Calculated properties

When Ca2NiCuAs2 in P-6m2 is calculated with DFT-r2SCAN, the ratio of absorption cross-section to particle volume for a small sphere suspended in water at wavelengths of 400 to 700 nm is 17 μm²/μm³ and the ratio of absorption cross-section to particle volume for a small sphere suspended in water at wavelengths of 700 to 1350 nm is 11 μm²/μm³.
When tetragonal GdOsRhSi₂ in No. 119 is calculated with DFT-r2SCAN, the magnetization M is 0.00 μB/atom.
When tetragonal Ba₈Zr₃Sb₄O₂₄ in No. 139 is calculated with DFT-r2SCAN, the modulus of rigidity is 86.0 GPa, the tensile modulus is 214 GPa, the Poisson's ratio is 0.24, the ρ_calc is 6.52 g/cc, the K is 138 GPa and the elastic anisotropy index Aᵁ is 0.01.
When BaLaInO4 in Pca21 is calculated with DFT-r2SCAN, the La quadrupolar coupling constant CQ (absolute value) is 69.9 MHz, the La NQR frequency ν_NQR (highest line) is 14.0 MHz, the principal EFG component Vzz at the In site is 6.35 ×10²¹ V/m², the EFG asymmetry parameter η at the In site is 0.23, the In quadrupolar coupling constant CQ (absolute value) is 118 MHz and the In NQR frequency ν_NQR (highest line) is 19.7 MHz.
We ran r2SCAN+U on triclinic Na₂Cu(SeO₄)₂ in No. 2 and found that its Se–O nearest-neighbor distance is 1.63 angstrom, its Cu–O nearest-neighbor distance is 1.94 angstrom and its Na–O nearest-neighbor distance is 2.34 angstrom.
When cubic TiCrMnIr in No. 216 is calculated with DFT-r2SCAN, the local magnetic moment on Ti is 0.46 μB, the local magnetic moment on Cr is -2.65 μB, the local magnetic moment on Mn is 3.84 μB and the local magnetic moment on Ir is 0.28 μB.
We ran DFT-r2SCAN on HfAs2 in P4/nmm and found that its Fermi-level density of states g(EF) in the presence of SOC is 0.35 per eV per atom.
We ran DFT-r2SCAN on tetragonal Sc₃MgAg₄ in No. 123 and found that its real part of the dielectric constant at a wavelength of 633 nm is -3.4 and its imaginary part of the relative permittivity at 633 nm is 9.8.